DFT results

With r2SCAN, we obtain for a nanosheet of GST124 a lattice parameter along the a axis of 4.243 angstrom, an avg. NN distance rNN of 2.970 angstrom, a thickness t measured between outermost atomic centres of 11.12 angstrom, a minimum first-shell distance around Te of 2.817 angstrom and a maximum distance from Te to its first-shell neighbors of 3.324 angstrom.
Calculations on Ge3Si in C2/m with PBEsol yield a lattice parameter along the a axis of 14.71 angstrom, a lattice parameter b of 3.950 angstrom, a c-axis lattice parameter of 6.834 angstrom, a volumetric mass density of 4.643 g/cm^3, an avg. NN distance rNN of 2.406 angstrom and an interaxial angle β in the conventional cell of 117.6 degrees.
Calculations on TiCr3O6 in R3 (+1% uniaxial strain along [1-100]) with PBEsol yield a lattice parameter along the a axis of 4.919 angstrom, a c-axis lattice parameter of 13.76 angstrom, a volumetric mass density of 5.213 g/cm^3, an avg. NN distance rNN of 1.949 angstrom, a minimum first-shell distance around Cr of 1.946 angstrom and a maximum distance from Cr to its first-shell neighbors of 2.016 angstrom.
Calculations on In2Al4N5P in P3m1, #156 ((0001)-plane biaxial strain: +0.5%) with PBEsol yield a lattice parameter along the a axis of 3.369 angstrom, a c-axis lattice parameter of 16.53 angstrom, a volumetric mass density of 4.481 g/cm^3, an avg. NN distance rNN of 1.958 angstrom, a minimum first-shell distance around Al of 1.867 angstrom and a maximum distance from Al to its first-shell neighbors of 2.017 angstrom.
Calculations on ScBi2FeO6 in R3 (-1.2% uniaxial strain along [0001]) with PBEsol yield a lattice parameter along the a axis of 5.656 angstrom, a c-axis lattice parameter of 13.90 angstrom, a volumetric mass density of 7.952 g/cm^3, an avg. NN distance rNN of 2.061 angstrom, a minimum first-shell distance around Bi of 2.292 angstrom and a maximum distance from Bi to its first-shell neighbors of 2.476 angstrom.
With PBEsol, we obtain for HgZnS2 in P3m1, #156 (+3% uniaxial deformation along [11-20]) a lattice parameter along the a axis of 3.937 angstrom, a c-axis lattice parameter of 6.538 angstrom, a volumetric mass density of 6.115 g/cm^3, an avg. NN distance rNN of 2.379 angstrom, a minimum first-shell distance around Zn of 2.314 angstrom and a maximum distance from Zn to its first-shell neighbors of 2.406 angstrom.
With PBEsol, we obtain for K4InTaCl12 in R-3m, #166 ((0001)-plane biaxial strain: -1.5%) a lattice parameter along the a axis of 6.938 angstrom, a c-axis lattice parameter of 35.54 angstrom, a volumetric mass density of 2.951 g/cm^3, an avg. NN distance rNN of 2.587 angstrom, a minimum first-shell distance around Ta of 2.355 angstrom and a maximum distance from Ta to its first-shell neighbors of 2.355 angstrom.
Calculations on TaNbN2 in P-6m2, #187 with PBEsol yield a lattice parameter along the a axis of 2.952 angstrom, a c-axis lattice parameter of 5.536 angstrom, a volumetric mass density of 12.00 g/cm^3, an avg. NN distance rNN of 2.194 angstrom, a minimum first-shell distance around N of 2.192 angstrom and a maximum distance from N to its first-shell neighbors of 2.199 angstrom.
Calculations on Cu2Ga3Al3 in P-4m2 (at 5 GPa) with PBEsol yield a lattice parameter along the a axis of 3.835 angstrom, a c-axis lattice parameter of 7.792 angstrom, a volumetric mass density of 6.046 g/cm^3, an avg. NN distance rNN of 2.712 angstrom, a minimum first-shell distance around Al of 2.712 angstrom and a maximum distance from Al to its first-shell neighbors of 2.736 angstrom.
Experimentally, unstrained RbOH (P21/m) has a density of 3.203 g/cm³ (284 K). Calculations on rubidium hydroxide in P2_1/m, #11 ((010)-plane biaxial strain: +0.75%) with PBEsol yield a lattice parameter along the a axis of 4.181 angstrom, a lattice parameter b of 4.100 angstrom, a c-axis lattice parameter of 6.004 angstrom, a volumetric mass density of 3.416 g/cm^3 and an avg. NN distance rNN of 1.573 angstrom.
Calculations on SrNi3V4O12 in P-1, #2 with PBE+U yield a lattice parameter along the a axis of 6.463 angstrom, a lattice parameter b of 6.465 angstrom and a c-axis lattice parameter of 6.472 angstrom.
When NbCrN (P4/nmm) is measured, a = 3.037, c = 7.391 Å (Z-phase). With PBE, we obtain for Z-phase NbCrN a lattice parameter along the a axis of 3.021 angstrom, a c-axis lattice parameter of 7.374 angstrom, a volumetric mass density of 7.843 g/cm^3 and an avg. NN distance rNN of 2.073 angstrom.